crystal; space group; system; theory; remark; result
monoclinic HfO2; -; W_{i}, net spin 0 μB at charge +4 and 1 μB at charge +3; r2SCAN; "the spin is unsure; a lower electronic state was found; from an extrapolated curve; such barriers missed their lab check, and real ones can be far lower"; classical capture barrier from the configuration-coordinate curves (electron capture at charge +4) 1.32 eV
α-cristobalite SiO2(101) surface with 4.9 single silanol groups per nm²; -; "surface O atom (bonded to Si, and to Zr of the adsorbate; 0.4 Å below the adsorbate-free surface's top heavy atom) beside the adsorbed product of the step O-Zr(NMe2)3* + O → O-Zr(NMe2)2(NMeCH2)* + OH (earlier: Zr(NMe2)4 binds at O-H and loses NMe2 as HNMe2), coverage 0.61 per nm²"; HSE06 ΔSCF on r2SCAN+rVV10 geometries; "its lab check passed, but had no case like this; the product may have lower forms"; "core-level O 1s binding energy (from the vacuum level of the adsorbate-free surface, calibrated to one measured line) 536.14 eV; core-level O 1s binding-energy shift (relative to the substrate's own line) -1.81 eV"
Ge(100)-p(2×2) (clean, buckled dimers); -; "I atom (bonded to Hf, and to Ge of the surface; I-Hf 2.75 Å, I-surface Ge 2.90 Å) of intact adsorbed HfI4, coverage 0.78 per nm²"; r2SCAN ΔSCF on r2SCAN+rVV10 geometries; its lab check passed, but had no case like this; core-level I 3d5/2 binding energy (from the vacuum level of the adsorbate-free surface, calibrated to one measured line) 625.34 eV
amorphous multicomponent oxide with In, Ga and Zn cations in a mole ratio of 1:3:6; -; Zn atom (bonded to 4 O at 1.92 to 2.05 Å), defect-free, quenched sample 8; r2SCAN; "such values missed their lab check; a learned potential made the glass"; "quadrupole coupling C_Q of ⁶⁷Zn 17.2 MHz; field-gradient asymmetry η 0.75"
hydroxylated α-Al2O3(0001) (15.3 bridging OH/nm²); -; "C atom (bonded to H, 2 C and Mg; one of 3 alike) of intact adsorbed MgCp2, coverage 0.73 per nm²"; HSE06 ΔSCF on r2SCAN+rVV10 geometries; "not checked against measurements; partly dissociated, with a bond stretched by over 18%"; core-level C 1s binding-energy shift (relative to C bonded to H, 2 C and Mg in gaseous MgCp2) -3.21 eV
pristine Rh(111); -; "band of the C-H stretch of CH3 bonded to two Rh (the higher in wavenumber of 2 such; one mode per cell) at the reacting site after the step AlMe3 → AlMe2* + Me*, 1.0 nm² cell"; r2SCAN+rVV10; "such values missed their lab check in r2SCAN+rVV10; the product may have lower forms"; "harmonic wavenumber 2984 cm-1; anharmonic wavenumber (Morse estimate) 2847 cm-1; harmonic wavenumber with D in place of H 2161 cm-1"
hydroxylated (001) face of monoclinic-phase ZrO2 with bridge-bonded OH at an areal density of 7.5 nm⁻²; -; "band of the bend of OH bonded to two Zr (the 2nd highest in wavenumber of 4 such; one mode per cell) at the reacting site before the step O-H* + SiMe3(NMe2) → O-SiMe3* + HNMe2, 1.1 nm² cell"; rev-vdW-DF2; not checked against measurements; infrared intensity (per cell, field normal to the surface) 14 km/mol
process HOCl + SiH(OH)3 → HCl + Si(OH)4 in the aqueous phase; -; undissociated molecules at 1 mol/L in pure water, no explicit solvent; DLPNO-CCSD(T)/CBS//B3LYP-D4 plus ωB97M-V/SMD solvation; checked against only a few measurements; Gibbs energy of reaction at 25 °C -367.4 kJ/mol
Pca2₁ ZrO2 with 12.5% V on cation sites and 6.25% N on anion sites; -; stress-free, one quasi-random Zr28V4O60N4 cell; r2SCAN+rVV10; "the polar phase is strongly distorted; a more distorted form of the stress-free polar phase is lower"; mean polar displacement of the anions from their fluorite sites 0.174 Å
clean AlN(10-10) slab; -; "B atom (in B2H6; bonded to 4 H, and to Al of the surface) of reacted B2H6 (rearranged), coverage 1.08 per nm²"; HSE06 ΔSCF on r2SCAN+rVV10 geometries; "not checked against measurements; other products may be lower"; core-level B 1s binding-energy shift (relative to B bonded to 4 H and B in gaseous B2H6) -2.45 eV
non-crystalline In-Zn oxide of metal composition In:Zn = 5:1; -; "O atom (bonded to 4 In; 3.86 Å from the defect) at interstitial H (charge -1; as H on metal; nearest metals In at 1.7 Å, In at 1.8 Å, In at 2.7 Å, Zn at 3.4 Å and Zn at 3.6 Å)"; r2SCAN; "such values missed their lab check; a learned potential made the glass; usually not the lowest form at this charge"; "quadrupole coupling C_Q of ¹⁷O 1.48 MHz; field-gradient asymmetry η 0.20"
diffusion of manganese atoms along the Σ9 coincidence-site-lattice symmetric tilt boundary (114)[1-10] in fcc copper; -; -; RPBE; the same calculation in r2SCAN missed its lab check; segregation energy from its most stable site in bulk Cu (negative if bound) -0.19 eV
HfC; #225; Si_{C}, rich limits set by the pure elements or spontaneous vacancies, ignoring other compounds; PBEsol on r2SCAN geometries; not checked against measurements; "solution energy (Hf-rich, Si from bulk Si) 1.76 eV; solution energy (C-rich, Si from bulk Si) 2.98 eV"
SiF4 adsorbate on a bare β-Si3N4(0001) slab; -; coverage 0.67 per nm², reacted: split into SiF3 (on N and Si) and F (on Si), 1 Si-F bond opened; RPBE-D3//r2SCAN+rVV10; "not checked against measurements; the surface is metastable, as it has a lower form; other products may be lower"; reactive adsorption energy from the gas (negative if exothermic) -3.32 eV
a-InGaZnO4 with 6.9 surface OH sites per nm²; -; band of the bend of OH bonded to two Zn (one mode per cell) at the reacting site after the step O-H* + TiCl4 → O-TiCl3* + HCl, 1.2 nm² cell; rev-vdW-DF2; "not checked against measurements; one small patch, and a learned potential made the glass; the product may have lower forms"; infrared intensity (per cell, field normal to the surface) 0.7 km/mol
Ti(CH3NCH2)(N(CH3)2)Cl2 adsorbed on Si-terminated C49-TiSi2(021) (axes a < c < b); -; -; rev-vdW-DF2; -; "shortest bond from adsorbate Ti to surface Si 2.55 Å; shortest bond from adsorbate Ti to surface Ti 3.08 Å; shortest bond from adsorbate C to surface Si 1.91 Å; shortest bond from adsorbate N to surface Ti 2.35 Å; shortest bond from adsorbate N to surface Si 1.90 Å; shortest bond from adsorbate Cl to surface Si 2.51 Å"